DFT results

MACE-MPA-0 (machine-learned potential) predicts that SnTeClI in Cm (remark: doubtful: it includes the strain energy of another functional's geometry) has a ΔE$_f$ of -0.4 eV atom⁻¹. GGA-PBEsol gives Cu$_2$Zn$_3$O$_5$ in R3m a ΔE$_f$ of -1.1 eV atom⁻¹. r²SCAN gives Lu$_4$Ti$_3$O$_{12}$ in R$\bar{3}$ a ΔE$_f$ of -3.6 eV atom⁻¹. PET-MAD-S 1.6 (machine-learned potential) predicts that InAl$_2$P$_2$As in P3m1 has a ΔE$_f$ of -0.6 eV atom⁻¹. r²SCAN predicts that Sr$_2$MgReO$_6$ in Fm$\bar{3}$m has a ΔE$_f$ of -2.7 eV atom⁻¹. GGA-PBEsol predicts that Co$_2$GeO$_4$ in Fd$\bar{3}$m has a ΔE$_f$ of -1.2 eV atom⁻¹. GGA-PBEsol gives Cd6SeTe5 in Cm a ΔE$_f$ of -0.4 eV atom⁻¹. DFT-LDA predicts that In2SbF in P-6m2 has a ΔE$_f$ of -0.7 eV atom⁻¹.